DFT results

Sc-Al divacancy in ScAl [Pm-3m] was studied in RPBE (remark: the same calculation in r2SCAN missed its lab check on diffusion in compounds), where its migration energy equals 1.09 eV, its Q (formation plus migration), stoichiometric crystal at 300 °C equals 2.55 eV and its Em relative to the lowest metastable minimum on the path equals 0.81 eV.